Calculated properties

- InAlP2 in P-4m2, no. 115, carbon interstitial (C_i), best-case growth conditions for incorporation, μ_C = 0 eV with the elemental standard state as zero: r2SCAN with HSE06 band edges (remark: a lower state may be missing; not checked against measurements) formation energy with Fermi level at valence band top (charge +2) 3.02 eV, formation energy with Fermi level at valence band top (charge +1) 3.20 eV, formation energy with Fermi level at valence band top (charge 0) 4.26 eV, formation energy with Fermi level at valence band top (charge -1) 5.71 eV, formation energy with Fermi level at valence band top (charge -2) 8.09 eV, formation energy with Fermi level in mid gap 4.26 eV
- HfZrO4 in Cmmm, no. 65, palladium interstitial (Pd_i), best-case growth conditions for incorporation, μ_Pd = 0 eV with the elemental standard state as zero: r2SCAN with HSE06 band edges (remark: a lower state may be missing; not checked against measurements) formation energy with Fermi level at valence band top (charge +3) -3.37 eV, formation energy with Fermi level at valence band top (charge +2) -1.62 eV, formation energy with Fermi level at valence band top (charge +1) 0.98 eV, formation energy with Fermi level at valence band top (charge 0) 3.78 eV, formation energy with Fermi level at valence band top (charge -1) 8.53 eV, formation energy with Fermi level at valence band top (charge -2) 12.78 eV